Simulation summary

free-standing ZrO$_2$ slab (parent phase: polar orthorhombic Pca21, orientation: (101), cation layers: 12), P along c, adsorption of 1 OH⁻ on the P+ surface and 1 H⁺ on the P− surface per 37 Å² by r²SCAN on r²SCAN+rVV10 geometries (remark: not checked against measurements; rough, as the bare film leaves this phase) -> energy change from the bare film (per pair of charges put on the faces, taking up H2O, negative if favorable) -2.982 eV
a free-standing (110) film of 6 cation layers cut from tetragonal (P42/nmc) HfO2, indexed on a 3.6 × 3.6 × 5.2 Å cell, with 3 H2O taken up on each face per 26 Å² cell by one-shot HSE06 on r²SCAN+rVV10 orbitals and geometries (remark: the same calculation in r2SCAN+rVV10 missed its lab check; the bare film was held to its symmetry) -> energy change from the bare film (per H2O taken up, negative if favorable) -1.224 eV